Calculated properties

Crystal	System	Functional	Remark	Result
cluster of 3 Ta atoms on the bare TiN(100) surface	most stable configuration found, no reaction with the surface	PBEsol	the same calculation in r2SCAN+rVV10 missed its lab check	binding energy per atom against isolated adatoms (positive if bound) 1.73 eV; energy to detach one atom as an isolated adatom 2.39 eV; energy per atom relative to the bulk metal 2.48 eV; binding energy per atom against free atoms (positive if bound) 6.46 eV
a 6-atom Ta cluster on hydroxylated α-Al2O3(0001), with 15.3 bridging OH per nm²	lowest form found, unreacted with the surface	PBEsol	the same calculation in r2SCAN+rVV10 missed its lab check; rests on an intact structure that is metastable against reacting with the surface	binding energy per atom against isolated adatoms (positive if bound) 4.33 eV; energy to detach one atom as an isolated adatom 5.62 eV; energy per atom relative to the bulk metal 2.97 eV; binding energy per atom against free atoms (positive if bound) 5.97 eV; energy to split into adsorbed clusters of 4 and 2 atoms 6.78 eV; energy to split into adsorbed clusters of 3 and 3 atoms 7.86 eV
Sn5 cluster adsorbed on Si(111) with 1 ML H (H to top Si atom ratio of 1:1)	most stable configuration found, no reaction with the surface	r2SCAN+rVV10	this method missed its lab check; rests on an intact structure that is metastable against reacting with the surface	binding energy per atom against isolated adatoms (positive if bound) 1.77 eV; energy to detach one atom as an isolated adatom 2.46 eV; binding energy per atom against free atoms (positive if bound) 2.57 eV; energy to split into adsorbed clusters of 3 and 2 atoms 3.50 eV
adsorbed Cu cluster of size n = 3 on Cu(100)	most stable configuration found, no reaction with the surface	PBEsol	the same calculation in r2SCAN+rVV10 missed its lab check	binding energy per atom against isolated adatoms (positive if bound) 0.27 eV; energy to detach one atom as an isolated adatom 0.44 eV; energy per atom relative to the bulk metal 0.44 eV; binding energy per atom against free atoms (positive if bound) 3.63 eV
cluster of 3 Ir atoms on a 4H-SiC(0001) surface whose top-layer Si atoms are each terminated by a single H	most stable structure found, including reactions with the surface	r2SCAN+rVV10	this method missed its lab check; it reacts with the surface, and a lower structure may well be missing	binding energy per atom against isolated adatoms (positive if bound) 0.83 eV; energy per atom relative to the bulk metal 2.00 eV; binding energy per atom against free atoms (positive if bound) 5.58 eV
a 2-atom Co cluster on α-cristobalite SiO2(101) with 4.9 Si-CH3 per nm²	lowest form found, unreacted with the surface	HSE06+D3(BJ)//r2SCAN+rVV10	the same calculation in r2SCAN+rVV10 missed its lab check; rests on an intact structure that is metastable against reacting with the surface; the program warned about an electronic state	binding energy per atom against isolated adatoms (positive if bound) 0.77 eV; energy to detach one atom as an isolated adatom 1.53 eV
supported Ta_4 cluster on a single layer of MoS₂	most stable configuration found, no reaction with the surface	HSE06+D3(BJ)//r2SCAN+rVV10	the same calculation in r2SCAN+rVV10 missed its lab check; rests on an intact structure that is metastable against reacting with the surface	binding energy per atom against isolated adatoms (positive if bound) 2.38 eV; binding energy per atom against free atoms (positive if bound) 5.43 eV
adsorbed gold cluster of 2 atoms on the clean W-terminated WC(0001) surface	most stable configuration found, no reaction with the surface	RPBE	the same calculation in r2SCAN+rVV10 missed its lab check	binding energy per atom against isolated adatoms (positive if bound) -0.06 eV; energy to detach one atom as an isolated adatom -0.12 eV; energy per atom relative to the bulk metal -0.52 eV; binding energy per atom against free atoms (positive if bound) 2.98 eV
6-atom silver nucleus on the clean monoclinic HfO₂(1̄11) surface	most stable configuration found, no reaction with the surface	r2SCAN+rVV10	this method missed its lab check	binding energy per atom against isolated adatoms (positive if bound) 1.12 eV; energy to detach one atom as an isolated adatom 1.66 eV; energy per atom relative to the bulk metal 1.07 eV; binding energy per atom against free atoms (positive if bound) 2.10 eV; energy to split into adsorbed clusters of 4 and 2 atoms 1.02 eV; energy to split into adsorbed clusters of 3 and 3 atoms 1.81 eV
W ad-cluster of 5 atoms on Ru(0001)	most stable configuration found, no reaction with the surface	RPBE	the same calculation in r2SCAN+rVV10 missed its lab check	binding energy per atom against isolated adatoms (positive if bound) 0.07 eV; energy to detach one atom as an isolated adatom 0.43 eV; energy per atom relative to the bulk metal 1.27 eV; binding energy per atom against free atoms (positive if bound) 6.38 eV; energy to split into adsorbed clusters of 3 and 2 atoms 0.68 eV
cluster of 2 Ti atoms on the bare GaAs(110) surface	most stable structure found, including reactions with the surface	r2SCAN+rVV10	this method missed its lab check; it reacts with the surface, and a lower structure may well be missing	binding energy per atom against isolated adatoms (positive if bound) 0.42 eV; energy per atom relative to the bulk metal 0.76 eV; binding energy per atom against free atoms (positive if bound) 4.12 eV
Bi_2/c-TaN(100) (clean surface, distorted cubic substrate)	most stable configuration found, no reaction with the surface	PBEsol	the same calculation in r2SCAN+rVV10 missed its lab check; a soft, vacancy-free slab, unlike the real crystal	binding energy per atom against isolated adatoms (positive if bound) 0.21 eV; energy to detach one atom as an isolated adatom 0.42 eV; binding energy per atom against free atoms (positive if bound) 3.17 eV